Calculated properties

triclinic C30H44N2O4 [P-1] / r²SCAN+rVV10 / hole mass (at 18° from the normal to the ac plane): 0.63 m_e / hole mass (at 18° from a): 12 m_e